| Crystal | Case | Method | Minimum Pt-Pt interatomic distance in the cluster [Å] | d_min(Rh_surf) [Å] | Cluster net charge from Bader analysis [e] | Total Hirshfeld spin moment of the cluster [μB] | E_adh (vs. isolated cluster at its as-adsorbed geometry, positive if bound) [eV] |
|---|---|---|---|---|---|---|---|
| a 2-atom Pt cluster on Rh(111) | lowest heaped or upright form | PBEsol | 2.30 | 2.49 | -0.27 | 0.0 | 4.34 |